Relaxed structures from a DFT study of Ga on P's site at the In core of the 90° Shockley partial in InP (F-43m)

They can include metastable forms and reference structures, such as a clean host or a free molecule. Learned potentials proposed many of the starting structures, and made any amorphous part.

The defect in the dipole's cell (GaIn288P287, charge +3, net moment 1 μB), relaxed in r2SCAN:
576
Lattice="20.4103 -20.5032 0.021 22.9027 20.5032 -0.0398 0 0 16.707" pbc="T T T"
In 23.647 -16.661 0.019
P 23.526 -14.105 0.01
In 25.905 -13.211 0.013
P 11.416 -10.706 0.016
P 18.675 -10.686 0.006
P 25.877 -10.661 0.005
In 21.087 -9.832 0.005
In 28.264 -9.786 0.002
P 21.129 -7.268 0.002
P 28.296 -7.239 0.002
In 8.967 -6.39 0.011
In 16.316 -6.421 0.01
In 23.537 -6.402 0.001
In 30.697 -6.404 0.021
P 37.704 -3.917 -0.003
P 16.443 -3.847 0.026
P 30.778 -3.844 0.006
In 18.897 -3 0.005
In 21.697 0.439 0.006
In 14.995 0.672 0.013
P 36.894 2.927 -0.01
P 22.036 2.983 -0.005
In 24.466 3.864 -0.012
P 31.877 6.339 0.034
P 17.415 6.446 0
P 24.583 6.416 -0.007
In 34.306 7.215 -0.012
In 19.823 7.284 -0.009
In 27.011 7.258 -0.002
P 12.65 9.838 -0.015
P 19.833 9.832 0
P 27.05 9.82 -0.009
In 15.048 10.665 0.03
In 22.233 10.691 -0.014
In 29.473 10.667 0.006
P 22.184 13.248 -0.02
P 29.453 13.238 -0.019
In 17.401 14.043 -0.006
In 24.589 14.095 -0.027
In 19.654 17.497 -0.034
P 3.593 -0.452 0.054
P 19.255 -0.448 0.051
In 31.862 3.763 0.108
P 15.01 13.205 0.086
In 33.187 -3.073 0.286
P 33.942 -0.607 0.897
P 36.016 -0.624 1.738
In 11.455 0.804 1.797
In 12.646 -6.371 2.047
P 12.674 -3.789 2.011
P 30.034 -0.492 2.001
In 25.35 0.445 1.991
In 40.891 0.443 2.038
P 11.412 3.29 1.975
In 9.054 7.329 2.045
In 23.247 17.51 2.046
P 22.901 20.059 2.049
P 17.653 -17.515 2.088
In 20.063 -16.656 2.096
P 19.926 -14.103 2.094
P 27.108 -14.095 2.084
In 15.032 -13.295 2.097
In 22.327 -13.247 2.095
P 15.036 -10.714 2.095
P 22.288 -10.69 2.089
P 29.445 -10.644 2.083
In 31.854 -9.859 2.086
In 10.205 -9.826 2.107
In 17.458 -9.845 2.096
In 24.683 -9.822 2.091
P 17.507 -7.272 2.104
P 24.715 -7.268 2.085
P 31.842 -7.33 2.09
P 10.213 -7.244 2.094
In 19.934 -6.422 2.092
In 27.109 -6.406 2.086
P 20.074 -3.856 2.096
P 27.214 -3.852 2.073
P 5.223 -3.846 2.091
In 36.52 -3.133 2.1
In 7.646 -2.993 2.116
In 15.156 -2.995 2.071
In 22.503 -2.982 2.079
In 29.613 -3.03 2.09
P 22.897 -0.437 2.063
In 4.856 0.419 2.107
In 18.045 0.428 2.131
P 4.453 2.963 2.073
P 18.426 2.971 2.085
P 25.678 2.987 2.062
In 35.551 3.7 2.076
In 20.853 3.846 2.078
In 28.144 3.812 2.069
In 6.821 3.858 2.052
In 13.818 4.026 2.104
P 35.509 6.294 2.066
P 20.975 6.401 2.083
P 28.224 6.376 2.079
P 13.843 6.538 2.073
In 30.665 7.206 2.127
In 16.256 7.31 2.094
In 23.385 7.272 2.079
P 16.25 9.843 2.113
P 23.423 9.829 2.078
P 30.691 9.784 2.092
In 18.647 10.684 2.091
In 25.836 10.68 2.076
P 18.595 13.231 2.091
P 25.805 13.242 2.064
In 20.984 14.094 2.073
In 28.221 14.091 2.067
P 20.858 16.648 2.055
In 34.226 -6.516 2.222
P 7.343 -0.425 2.17
P 15.506 -0.415 2.204
P 33.032 2.876 2.247
P 34.167 -3.983 2.41
In 32.344 0.413 2.642
Ga 11.451 -0.5 3.983
In 28.809 0.426 4.034
In 37.108 0.423 3.988
P 26.415 -0.437 4.125
P 39.597 -0.435 4.053
P 36.866 2.963 4.145
In 24.464 3.844 4.148
In 39.308 3.825 4.127
In 10.28 4.041 4.139
P 10.262 6.557 4.145
P 24.464 16.647 4.138
In 19.656 17.53 4.131
P 21.275 -17.527 4.178
In 23.671 -16.668 4.18
P 16.285 -14.12 4.179
P 23.526 -14.116 4.18
In 18.702 -13.259 4.178
In 25.912 -13.252 4.174
P 11.414 -10.717 4.192
P 18.676 -10.697 4.178
P 25.859 -10.703 4.175
In 13.828 -9.816 4.175
In 21.087 -9.841 4.176
In 28.242 -9.842 4.174
P 21.132 -7.28 4.173
P 28.242 -7.308 4.175
P 13.851 -7.23 4.159
In 30.655 -6.572 4.186
In 8.965 -6.411 4.19
In 16.289 -6.388 4.179
In 23.537 -6.41 4.171
P 30.634 -4.054 4.163
P 23.67 -3.853 4.163
P 37.717 -3.889 4.201
P 8.937 -3.845 4.186
P 16.382 -3.807 4.179
In 3.966 -3.009 4.179
In 11.414 -3.047 4.153
In 18.856 -3 4.17
In 26.075 -2.983 4.158
P 3.646 -0.454 4.171
P 19.22 -0.448 4.197
In 1.213 0.429 4.152
In 21.693 0.431 4.15
In 8.634 0.514 4.205
In 14.16 0.551 4.243
P 29.34 2.941 4.179
P 7.989 3.014 4.159
P 14.875 3.027 4.167
P 22.029 2.975 4.158
In 17.294 3.865 4.177
P 31.87 6.33 4.241
P 17.393 6.414 4.183
P 24.581 6.401 4.161
In 27.007 7.247 4.163
In 34.306 7.201 4.161
In 19.8 7.265 4.172
In 12.661 7.357 4.168
P 19.827 9.816 4.175
P 27.044 9.811 4.162
P 12.645 9.881 4.173
In 15.06 10.653 4.211
In 22.227 10.682 4.168
In 29.467 10.657 4.173
P 22.184 13.239 4.16
P 29.448 13.226 4.156
In 17.405 14.062 4.185
In 24.587 14.089 4.154
In 31.844 3.755 4.331
P 15.032 13.184 4.264
In 32.922 -3.111 4.488
P 32.241 -0.627 5.125
P 30.16 -0.625 5.944
P 36.135 -0.498 6.132
In 40.86 0.431 6.141
P 20.077 -3.856 6.244
In 29.575 -3.116 6.236
In 22.504 -2.985 6.247
P 7.3 -0.427 6.222
P 22.878 -0.439 6.231
In 4.837 0.421 6.239
In 25.304 0.457 6.229
In 11.357 0.778 6.197
P 4.451 2.966 6.246
P 25.655 2.996 6.243
In 20.862 3.844 6.248
In 28.106 3.841 6.238
In 9.058 7.337 6.245
In 23.391 7.267 6.25
P 25.805 13.237 6.243
In 20.988 14.106 6.246
In 28.22 14.084 6.243
P 20.856 16.662 6.222
In 23.247 17.521 6.223
P 22.904 20.072 6.181
P 17.631 -17.523 6.257
In 20.049 -16.669 6.259
P 19.915 -14.113 6.267
P 27.11 -14.082 6.268
In 22.319 -13.257 6.264
In 15.076 -13.249 6.268
P 15.053 -10.682 6.26
P 22.28 -10.699 6.265
P 29.448 -10.634 6.269
In 10.208 -9.833 6.287
In 17.473 -9.829 6.262
In 24.674 -9.831 6.259
In 31.853 -9.836 6.292
P 17.516 -7.262 6.25
P 24.703 -7.278 6.261
P 31.844 -7.305 6.299
P 10.216 -7.249 6.28
In 12.654 -6.389 6.275
In 19.941 -6.417 6.256
In 27.098 -6.433 6.263
P 5.218 -3.853 6.269
P 27.178 -3.883 6.258
P 12.697 -3.807 6.264
In 7.637 -2.994 6.255
In 36.516 -3.042 6.273
In 15.168 -2.948 6.281
P 15.465 -0.369 6.298
In 17.988 0.435 6.262
P 18.439 2.969 6.255
P 11.432 3.266 6.279
In 35.648 3.826 6.276
In 6.813 3.873 6.25
In 13.844 4.02 6.253
P 20.98 6.4 6.257
P 28.213 6.397 6.258
P 35.56 6.384 6.252
P 13.845 6.535 6.258
In 30.65 7.231 6.307
In 16.256 7.312 6.277
P 16.253 9.845 6.301
P 23.426 9.825 6.255
P 30.686 9.802 6.27
In 18.652 10.679 6.265
In 25.84 10.674 6.252
P 18.606 13.223 6.264
In 34.239 -6.504 6.367
P 33.22 2.934 6.428
P 34.193 -3.965 6.483
In 33.85 0.462 6.815
P 26.603 -0.425 8.243
In 29.103 0.436 8.183
In 37.382 0.399 8.164
P 21.26 -17.529 8.345
In 23.651 -16.664 8.345
P 23.527 -14.106 8.35
In 25.901 -13.203 8.338
P 25.877 -10.655 8.346
In 28.264 -9.779 8.35
P 13.889 -7.275 8.341
P 21.13 -7.27 8.348
In 16.318 -6.415 8.341
In 23.538 -6.402 8.348
P 16.445 -3.843 8.319
P 23.676 -3.839 8.338
In 11.318 -3.017 8.29
In 18.897 -2.998 8.335
In 26.082 -2.952 8.336
P 10.717 -0.466 8.296
P 19.274 -0.451 8.287
P 39.778 -0.45 8.273
P 3.666 -0.433 8.347
In 1.203 0.425 8.318
In 21.705 0.44 8.303
P 36.895 2.928 8.343
P 22.044 2.984 8.332
P 29.374 2.973 8.305
In 39.313 3.838 8.321
In 24.471 3.865 8.332
P 24.585 6.417 8.343
P 10.248 6.544 8.345
In 34.306 7.214 8.347
In 19.832 7.294 8.349
In 27.011 7.258 8.349
P 27.048 9.819 8.345
In 22.24 10.7 8.343
P 29.446 13.232 8.339
P 22.192 13.257 8.337
In 17.404 14.047 8.348
In 24.597 14.104 8.332
P 24.477 16.663 8.314
In 19.657 17.499 8.318
P 16.29 -14.107 8.361
In 18.708 -13.25 8.357
P 11.416 -10.707 8.38
P 18.675 -10.687 8.353
In 13.842 -9.847 8.359
In 21.088 -9.833 8.352
P 28.295 -7.233 8.355
In 8.959 -6.407 8.365
In 30.697 -6.403 8.375
P 37.706 -3.913 8.351
P 8.88 -3.833 8.368
P 30.778 -3.842 8.361
In 3.983 -2.988 8.361
In 8.268 0.455 8.407
P 7.96 3.007 8.355
P 14.958 3.147 8.355
In 17.373 3.918 8.352
In 10.262 4.028 8.387
P 31.876 6.339 8.391
P 17.43 6.455 8.361
In 12.655 7.328 8.354
P 19.841 9.841 8.356
P 12.651 9.853 8.35
In 15.051 10.671 8.39
In 29.471 10.663 8.358
P 15.012 13.21 8.443
In 14.616 0.638 8.505
In 31.861 3.763 8.463
In 33.187 -3.072 8.64
P 33.941 -0.606 9.254
P 36.017 -0.621 10.091
In 11.958 0.668 10.147
P 12.751 -3.777 10.325
In 25.359 0.45 10.329
P 17.656 -17.515 10.436
In 20.065 -16.656 10.438
P 19.926 -14.102 10.442
P 27.081 -14.042 10.427
In 22.328 -13.245 10.439
P 22.286 -10.688 10.439
P 29.437 -10.614 10.442
In 17.463 -9.844 10.444
In 24.681 -9.819 10.438
In 31.851 -9.848 10.449
P 17.511 -7.27 10.44
P 24.711 -7.263 10.436
P 31.842 -7.321 10.448
In 12.67 -6.369 10.401
In 19.937 -6.419 10.437
In 27.104 -6.396 10.435
P 20.078 -3.852 10.43
P 27.208 -3.842 10.425
In 15.253 -2.987 10.405
In 22.507 -2.976 10.423
In 29.609 -3.026 10.443
P 15.838 -0.463 10.438
P 30.027 -0.488 10.355
P 22.908 -0.431 10.378
In 18.242 0.445 10.412
In 40.906 0.444 10.377
P 4.402 2.97 10.424
P 18.494 2.991 10.432
P 25.686 2.993 10.409
P 11.437 3.127 10.436
In 35.553 3.7 10.431
In 28.15 3.819 10.421
In 6.739 3.922 10.404
In 20.901 3.865 10.428
In 13.804 4.015 10.441
P 35.512 6.295 10.422
P 20.999 6.417 10.436
P 28.231 6.385 10.431
P 13.845 6.529 10.449
In 16.258 7.306 10.45
In 23.405 7.286 10.434
In 9.033 7.365 10.412
P 23.436 9.842 10.433
P 30.699 9.8 10.447
In 18.647 10.686 10.446
In 25.849 10.693 10.432
P 18.596 13.233 10.446
P 25.819 13.256 10.423
In 20.985 14.098 10.427
In 28.235 14.11 10.428
P 20.859 16.653 10.408
In 23.248 17.515 10.4
P 22.922 20.067 10.372
In 15.036 -13.295 10.452
P 15.04 -10.715 10.453
In 10.211 -9.805 10.468
P 10.229 -7.214 10.454
P 5.243 -3.828 10.458
In 36.521 -3.131 10.454
In 7.661 -2.944 10.483
In 4.817 0.43 10.469
In 30.67 7.218 10.482
P 16.252 9.841 10.47
In 34.227 -6.511 10.578
P 7.282 -0.392 10.575
P 33.032 2.877 10.602
P 34.168 -3.979 10.765
In 32.34 0.415 10.996
P 12.431 -0.489 12.345
In 37.116 0.424 12.339
P 39.607 -0.432 12.397
In 28.8 0.431 12.39
P 21.249 -17.527 12.534
In 23.637 -16.659 12.539
P 16.291 -14.12 12.533
P 23.511 -14.108 12.535
In 18.708 -13.256 12.531
In 25.891 -13.234 12.534
P 11.42 -10.707 12.547
P 18.679 -10.692 12.531
P 25.849 -10.687 12.531
In 13.835 -9.81 12.532
In 21.09 -9.836 12.53
In 28.227 -9.817 12.527
P 21.129 -7.273 12.528
P 28.235 -7.287 12.528
P 13.862 -7.22 12.52
In 30.652 -6.564 12.541
In 16.309 -6.405 12.527
In 23.535 -6.405 12.526
In 9.03 -6.286 12.543
P 30.631 -4.047 12.517
P 16.426 -3.828 12.527
P 23.663 -3.844 12.518
P 9.066 -3.667 12.545
In 3.96 -2.999 12.535
In 11.621 -2.964 12.47
In 18.896 -2.997 12.522
In 26.07 -2.975 12.513
P 19.345 -0.454 12.52
P 3.607 -0.448 12.531
P 26.402 -0.428 12.481
In 1.185 0.429 12.504
In 21.785 0.44 12.5
In 14.777 0.465 12.54
P 29.34 2.946 12.534
P 14.948 3.012 12.485
P 22.067 2.989 12.514
P 36.871 2.963 12.498
P 7.875 3.112 12.5
In 39.315 3.824 12.479
In 17.342 3.875 12.515
In 24.494 3.861 12.503
In 10.22 4.035 12.508
P 17.415 6.42 12.533
P 24.605 6.42 12.515
P 10.245 6.555 12.484
In 34.309 7.207 12.515
In 19.817 7.274 12.523
In 27.03 7.274 12.516
In 12.645 7.351 12.527
P 19.833 9.823 12.528
P 27.075 9.842 12.516
P 12.641 9.876 12.53
In 22.232 10.688 12.521
In 29.5 10.709 12.526
P 22.185 13.243 12.514
P 29.509 13.294 12.51
In 17.403 14.062 12.539
In 24.589 14.094 12.508
P 24.46 16.65 12.492
In 19.654 17.531 12.483
P 37.716 -3.889 12.554
P 31.873 6.337 12.595
In 15.055 10.649 12.565
P 15.032 13.181 12.618
In 8.383 0.601 12.692
In 31.844 3.76 12.685
In 32.92 -3.107 12.842
P 32.237 -0.623 13.48
In 10.871 0.67 13.951
P 30.155 -0.621 14.299
P 36.139 -0.497 14.483
In 40.851 0.429 14.497
P 11.419 3.103 14.525
In 13.784 3.941 14.523
P 22.891 20.071 14.542
P 17.626 -17.524 14.616
In 20.042 -16.666 14.624
P 19.914 -14.11 14.625
P 27.086 -14.056 14.633
In 22.317 -13.254 14.628
In 15.081 -13.248 14.621
P 15.058 -10.68 14.614
P 22.278 -10.695 14.623
P 29.438 -10.614 14.613
In 10.214 -9.807 14.634
In 17.478 -9.828 14.62
In 24.673 -9.83 14.623
In 31.848 -9.832 14.643
P 17.517 -7.259 14.617
P 24.699 -7.275 14.619
P 10.23 -7.214 14.628
In 12.664 -6.354 14.629
In 19.943 -6.413 14.618
In 27.094 -6.427 14.623
P 5.222 -3.857 14.613
P 27.174 -3.877 14.614
P 20.078 -3.848 14.617
In 29.571 -3.113 14.591
In 7.63 -2.959 14.61
In 15.229 -3.024 14.647
In 22.508 -2.977 14.612
In 36.516 -3.041 14.626
P 22.879 -0.43 14.626
In 18.23 0.438 14.618
In 25.307 0.462 14.603
P 4.401 2.976 14.613
P 18.476 2.986 14.609
P 25.661 3.002 14.608
In 28.111 3.849 14.596
In 35.651 3.827 14.628
In 6.753 3.902 14.616
In 20.895 3.857 14.603
P 20.994 6.41 14.61
P 28.219 6.407 14.614
P 35.564 6.384 14.603
P 13.836 6.47 14.591
In 16.238 7.288 14.616
In 23.404 7.274 14.603
In 9.035 7.361 14.57
P 23.433 9.83 14.607
P 30.695 9.82 14.622
In 18.643 10.668 14.616
In 25.847 10.678 14.604
P 18.6 13.214 14.617
P 25.81 13.239 14.594
In 20.981 14.101 14.598
In 28.225 14.088 14.593
P 20.848 16.657 14.575
In 23.237 17.519 14.575
P 31.843 -7.302 14.651
In 34.238 -6.503 14.719
P 12.728 -3.756 14.65
P 15.775 -0.476 14.658
P 7.096 -0.445 14.654
In 4.701 0.425 14.656
In 30.656 7.245 14.659
P 16.244 9.825 14.65
P 34.193 -3.964 14.835
P 33.223 2.935 14.78
In 33.852 0.463 15.166
P 10.888 -0.359 16.356
In 29.103 0.436 16.542
In 37.381 0.398 16.519
P 39.776 -0.452 16.633
P 26.603 -0.425 16.612
In 10.242 4.033 16.563
P 10.24 6.547 16.644
P 21.254 -17.526 16.713
P 16.29 -14.108 16.716
In 18.707 -13.249 16.716
In 13.84 -9.84 16.708
P 13.883 -7.265 16.694
P 8.895 -3.814 16.705
P 23.675 -3.839 16.701
In 3.971 -2.999 16.704
In 26.082 -2.953 16.697
In 11.314 -2.919 16.674
In 1.153 0.425 16.703
In 8.345 0.401 16.685
P 7.966 2.968 16.664
P 29.375 2.973 16.661
P 14.91 3.155 16.676
In 39.311 3.838 16.678
In 17.361 3.912 16.692
In 12.651 7.311 16.673
P 24.466 16.653 16.662
